gaseous PHBr (name: bromohydridophosphorus) was studied in binary-encounter-Bethe (BEB) theory on G0W0 levels//ωB97X-D3(BJ) (remark: not checked against measurements), where its electron impact energy at maximum σ_ion equals 58 eV.
Within binary-encounter-Bethe (BEB) theory on G0W0 levels//ωB97X-D3(BJ), gaseous SbCl2I (name: dichloroiodoantimony) (remark: not checked against measurements) is found to have an electron impact energy at maximum σ_ion of 59 eV.
Within binary-encounter-Bethe (BEB) theory on G0W0 levels//ωB97X-D3(BJ), gaseous GaMe2(OPh) (name: dimethyl(phenoxo)gallium) (remark: not checked against measurements) is found to have an electron impact energy at maximum σ_ion of 74 eV.
gaseous AlCl2(AsH3) (name: (arsine)dichloroaluminium) was studied in binary-encounter-Bethe (BEB) theory on G0W0 levels//ωB97X-D3(BJ) (remark: not checked against measurements), where its electron impact energy at maximum σ_ion equals 60 eV.